DFT results

compound, space group, system, functional, remark, result
"(Zn, Ti)-codoped Al0.75Sc0.25N in the rocksalt structure (8.33% and 8.33% of cation sites, respectively)", -, "fully relaxed, single Al28Sc12Ti4Zn4N48 SQS", DFT (PBEsol), not checked against measurements, lattice parameter a 4.206 Å
adsorbate-free monoclinic HfO2(-111), -, "reaction TiCl3* → TiCl2* + Cl* (further dissociation; following TiCl4 → TiCl3* + Cl*; the grafted Ti is bonded to two O of the surface), slab model with a 1.31 nm² lateral cell", transition-state theory on HSE06-D3(BJ)//r2SCAN+rVV10, not checked against measurements, "log₁₀ of the first-order rate constant for barrier crossing at 100 °C, in s⁻¹ 11.5; log₁₀ of the first-order rate constant for barrier crossing at 200 °C, in s⁻¹ 11.7; log₁₀ of the first-order rate constant for barrier crossing at 300 °C, in s⁻¹ 11.8; log₁₀ of the first-order rate constant for barrier crossing at 400 °C, in s⁻¹ 11.9"
clean (110) surface of In0.5Ga0.5As, -, "surface In atom (bonded to 2 As, and to F and Cl of the adsorbate; 0.7 Å below the adsorbate-free surface's top heavy atom) beside reacted ClF3 (split into Cl (on As and In), F (on Ga), F (on In) and F (on Ga and In)), adsorption density 0.69 nm⁻²", r2SCAN ΔSCF on r2SCAN+rVV10 geometries, "its lab check passed, but had no case like this; the alloy is an ordered stand-in; its calibration, in a metal, may not carry over; other products may be lower", BE(In 3d5/2) relative to E_vac of the surface prior to adsorption (single-line experimental calibration) 449.62 eV
Rh(EtCp)(chd) adsorbed on Rh(211) precovered with 7.9 O per nm², -, "1.78 nm² cell, chd: 1,3-cyclohexadiene", optB88-vdW//rev-vdW-DF2, "the same calculation in rev-vdW-DF2 missed its lab check on clean surfaces; the layer rearranges into a higher form than its reference, and a lower one may exist; an adsorbate's ring lies on the surface, and has nearly left its metal", binding energy to the surface (negative if bound) -1.46 eV; change in adsorption energy relative to the clean surface (positive = weaker binding) 2.11 eV
wurtzite AlN, P63mc, "C on N's site next to Si on Al's site, charge +1, spin 1/2, about Cs symmetry, nucleus: Si with 3 N at 1.78 Å and 1 C at 1.82 Å, part of the defect, 1.82 Å from the atom with the most spin", PBEsol on HSE06 geometries, the isotropic part lacks core polarization, isotropic ²⁹Si hyperfine parameter A_iso 22.4 MHz; anisotropic ²⁹Si hyperfine constant b (A∥ = a + 2b) -0.36 MHz
reaction Ni(acac)* → Ni(CH3C(O)CHC(CH2)O)* + H* on Al-terminated Ni2Al3(10-11), -, acac: acetylacetonate, harmonic transition-state theory on optB88-vdW//rev-vdW-DF2, "the same calculation in rev-vdW-DF2 missed its lab check on barriers; the barrier may be too low, as DFT didn't follow the whole path", "base-10 logarithm of the forward reaction rate constant in s⁻¹ at 200 °C 9.6; base-10 logarithm of the forward reaction rate constant in s⁻¹ at 300 °C 10.1; base-10 logarithm of the forward reaction rate constant in s⁻¹ at 400 °C 10.5; log₁₀(k_−1/s⁻¹), reverse step, per site with θ = 1 for each reacting adsorbate, T = 300 °C 9.2"
TiAlN2, I41/amd, "Ir migration by the vacancy mechanism, an ordered alloy, on N's site, paired with a vacancy of N", PBEsol on r2SCAN geometries, the same calculation in r2SCAN missed its lab check; diffusion in real samples may be far faster, equilibrium-vacancy diffusion activation energy with the chemical potential set by N2 6.16 eV
a single Ti adatom on Mg(0001), -, -, RPBE, the same calculation in r2SCAN+rVV10 missed its lab check on metal adatoms, adsorption energy relative to the free atom (negative = bound) -2.014 eV